formula; case; theory; remark; result
Al vacancy close to the SiO2/Al0.25Ga0.75N interface for the two polar orientations of Al0.25Ga0.75N; 5.9 Å into the Al0.25Ga0.75N from interface 1, the metal face, (0001), of Al0.25Ga0.75N against SiO2, at a site bonded to 4 N; hybrid DFT (HSE06); "one site in one model; this method missed its lab check"; isotropic N-14 hyperfine coupling of the atom with the most spin (charge state -2) 34.2 MHz
oxygen vacancy with an added nitrogen atom near the interface of orthorhombic HfO2(100) deposited on amorphous SiO2; 0.7 Å into the orthorhombic HfO2 from interface 1; hybrid DFT (HSE06); "one site in one model; the defect moves or rebonds away from this site; this method missed its lab check"; isotropic N-14 hyperfine coupling of the atom with the most spin (charge state +4) 36.6 MHz